{"compound": "KAgSe", "space_group": "#129", "method": "DD-r2SCANH", "calculated smallest direct gap [eV]": 1.900}
{"compound": "Be₂MgHgSe₄", "space_group": "#82", "method": "HSE06", "calculated smallest direct gap [eV]": 2.597}
{"compound": "LiCd₂AlSe₄", "space_group": "#121", "method": "LDA (VWN)", "calculated smallest direct gap [eV]": 1.439}
{"compound": "Zn2GeTe4", "space_group": "I-42m", "system": "+1.5% uniaxial strain along [100]", "method": "HSE06", "calculated smallest direct gap [eV]": 1.831, "energy relative to the unstrained cell [meV/atom]": 0.706, "uniaxial stress, positive in tension [GPa]": 0.486}
{"compound": "PbSnS2", "space_group": "Amm2", "method": "M05-2X", "calculated smallest direct gap [eV]": 3.351}
{"compound": "Li3H2F", "space_group": "P-3m1", "method": "HSE06", "calculated smallest direct gap [eV]": 5.465}
{"compound": "LiAgSe", "space_group": "#67", "method": "B1WC", "calculated smallest direct gap [eV]": 3.222}
{"compound": "AgGaSnS₄", "space_group": "#82", "method": "HSE06", "calculated smallest direct gap [eV]": 2.600}